Calculations on the band of the O-H stretch of OH bonded to Si (one mode per cell) at the reacting site before the step O-SiMe3* + Si2Cl6 → O-Si(SiCl3)Cl2* + SiMe3Cl (earlier: SiMe3(NMe2) binds at O-H and loses NMe2 as HNMe2; SiCl3 = trichlorosilyl) on Q³ α-cristobalite SiO<sub>2</sub>(101) surface (4.9 SiOH nm⁻²) (in-plane cell area of 1.6 nm²) with DFT (PBEsol) (remark: not checked against measurements; rough, from few k-points) yield an infrared intensity (per cell, summed over both in-plane directions) of 250 km/mol.

Calculations on the band of the twist of NH2 bonded to two Si (mixed with the Mo-N stretch of N bonded to Mo and Si; one mode per cell) at the reacting site after the step N-MoF5* + NH3 → N-MoF4(NH2)* + HF (earlier: MoF6 binds at N-H and loses F as HF; one surface proton had also moved) on (0001) face of beta-Si<sub>3</sub>N<sub>4</sub> carrying 6.0 NH<sub>2</sub> sites and 6.0 NH sites per nm² (in-plane cell area of 1.5 nm²) with r²SCAN+rVV10 (remark: not checked against measurements; the product may have lower forms) yield an infrared intensity (per cell, field normal to the surface) of 34 km/mol.

Calculations on the band of the rock of CH3 bonded to Si (mixed with the antisymmetric Si-C stretch of CH3 bonded to Si; the 3rd highest in wavenumber of 3 such; 2 modes per cell) at the reacting site after the step S-H* + SiMe3(NMe2) → S-SiMe3* + HNMe2 on H<sub>2</sub>S/zb-ZnS(110) (one molecule per top-layer Zn, 1/3 dissociated into SH and H) (in-plane cell area of 1.2 nm²) with r²SCAN+rVV10 (remark: not checked against measurements; the product may have lower forms) yield an infrared intensity (per cell, field normal to the surface) of 0.1 km/mol.

Calculations on the band of the antisymmetric deformation of SiH3 bonded to O (one mode per cell) at the reacting site before the step O-H* + O-SiH3* → (O)2SiH2* + H2 (earlier: SiH3(NiPr2) binds at O-H and loses NiPr2 as HNiPr2) on amorphous InGaZnO<sub>4</sub> slab bearing 6.9 OH per square nanometer of surface (in-plane cell area of 1.2 nm²) with DFT (PBEsol) (remark: not checked against measurements; one small patch, and a learned potential made the glass) yield an infrared intensity (per cell, field normal to the surface) of 0.0 km/mol.

With r²SCAN+rVV10, we obtain for the band of the symmetric Ru-C stretch of C bonded to O and Ru (mixed with the skeletal bend at C bonded to O and Ru; one mode per cell) at the reacting site after the step Ru(chd)(CO)3 → Ru(chd)(CO)2* + CO (chd = 1,3-cyclohexadiene) on hydroxylated α-Al2O3(0001), with 15.3 bridging OH per nm² (1.4 nm² cell) (remark: not checked against measurements; the product may have lower forms) an infrared intensity (per cell, field normal to the surface) of 3.7 km/mol.

With DFT (PBEsol), we obtain for the band of the scissor of PH2 bonded to Ge (one mode per cell) at the reacting site after the step PH3(g) → PH2* + H* (at the two atoms of one dimer (bare Ge and bare Ge)) on clean Ge(001)-2×1 (2.6 nm² cell) (remark: not checked against measurements; the product may have lower forms) an infrared intensity (per cell, field normal to the surface) of 1.1 km/mol.

Calculations on the band of the C-H stretch of CH2 bonded to C and N (the higher in wavenumber of 2 such; 2 modes per cell) at the reacting site after the step Hf(NEtMe)4 → Hf(NEtMe)3* + NEtMe* on pristine Si(100) in the p(2×2) asymmetric-dimer structure (in-plane cell area of 1.2 nm²) with r²SCAN+rVV10 (remark: not checked against measurements; the product may have lower forms) yield an infrared intensity (per cell, field normal to the surface) of 6.6 km/mol.

With rev-vdW-DF2, we obtain for the band of the antisymmetric deformation of CH3 bonded to N (the higher in wavenumber of 2 such; 2 modes per cell) at the reacting site after the step SiMe3(NMe2) → SiMe3* + NMe2* on adsorbate-free Mo(110) (in-plane cell area of 1.1 nm²) (remark: not checked against measurements; the product may have lower forms) an infrared intensity (per cell, field normal to the surface) of 5.5 km/mol.

With r²SCAN+rVV10, we obtain for the band of the Mo-O stretch of O bonded to Hf and Mo (one mode per cell) at the reacting site after the step O-H* + O-MoO2Cl* → (O)2MoO2* + HCl (earlier: MoO2Cl2 binds at O-H and loses Cl as HCl) on hydroxylated monoclinic HfO2(001), with 7.6 bridging OH per nm² (1.1 nm² cell) (remark: not checked against measurements; the product may have lower forms) an infrared intensity (per cell, field normal to the surface) of 26 km/mol.

With r²SCAN+rVV10, we obtain for the band of the antisymmetric Co-C stretch of CH bonded to two C and Co (one mode per cell) at the reacting site after the step CoCp(CO)2 → Co(C5H5)(CO)* + CO* on adsorbate-free Ru(0001) (in-plane cell area of 1.0 nm²) (remark: not checked against measurements; the product may have lower forms) an infrared intensity (per cell, field normal to the surface) of 0.0 km/mol.

With DFT (PBEsol), we obtain for the band of the Si-O stretch of OH bonded to Si (the higher in wavenumber of 2 such; one mode per cell) at the reacting site before the step O-H* + MoO2Cl2 → O-MoO2Cl* + HCl on OH-terminated 4H-SiC(0001) (one OH per surface Si atom) (in-plane cell area of 1.0 nm²) (remark: not checked against measurements; an idealized termination; rough, from few k-points) an infrared intensity (per cell, summed over both in-plane directions) of 32 km/mol.

With r²SCAN+rVV10, we obtain for the band of the rock of NH2 bonded to Al (mixed with the Al-N stretch of NH2 bonded to Al; the lower in wavenumber of 2 such; 2 modes per cell) at the reacting site before the step N-H* + N-Hf(NH2)3* → (N)2Hf(NH2)2* + NH3 (earlier: HfCl4 binds at N-H and loses Cl as HCl, then NH3 replaces the grafted group's Cl with NH2, releasing HCl (three times)) on NH<sub>2</sub>/H-terminated AlN(10-10) (one NH<sub>2</sub> on each surface Al, one H on each surface N) (in-plane cell area of 0.9 nm²) (remark: not checked against measurements) an infrared intensity (per cell, field normal to the surface) of 3.1 km/mol.

With DFT (PBEsol), we obtain for the band of the bend of CH bonded to two C and Co (the 3rd highest in wavenumber of 3 such; 2 modes per cell) at the reacting site after the step aniline → NHPh* + H* (aniline dissociates at a bond to H) on adsorbate-free Co(0001) (in-plane cell area of 0.8 nm²) (remark: not checked against measurements; the product may have lower forms) an infrared intensity (per cell, field normal to the surface) of 19 km/mol.

Calculations on the band of the bend of OH bonded to three La (the 3rd highest in wavenumber of 4 such; 3 modes per cell) at the reacting site after the step O-H* + O-HfCl3* → (O)2HfCl2* + HCl (earlier: HfCl4 binds at O-H and loses Cl as HCl) on hydroxylated (0001) surface of hexagonal La<sub>2</sub>O<sub>3</sub> with 10.0 OH groups per square nanometer (in-plane cell area of 1.2 nm²) with DFT (PBEsol) (remark: not checked against measurements; one of several forms of this termination; the product may have lower forms; less sure, as it couples to atoms that were held) yield an infrared intensity (per cell, field normal to the surface) of 0.6 km/mol.